According to SCAN, Sc5P4O [I4] has a density of electronic states g(E) within roughly 0.4 eV on either side of the Fermi level of 0.203 states/eV per atom. At the HSE06 hybrid DFT level, a gallium dopant on a silicon site in IrPtSi4 [Fddd] (1-in-16 replacement) shows a density of electronic states g(E) within roughly 0.4 eV on either side of the Fermi level of 0.204 states/eV per atom. At the r2SCAN meta-GGA level, a neutral palladium-on-indium antisite defect in RhPd2In4 [I4/mmm] (simulation box of 28 atoms) shows a density of electronic states g(E) within roughly 0.4 eV on either side of the Fermi level of 0.427 states/eV per atom. According to HSE06 hybrid DFT, La5Ir2Zn5 [C2/m] has a density of electronic states g(E) within roughly 0.4 eV on either side of the Fermi level of 0.691 states/eV per atom.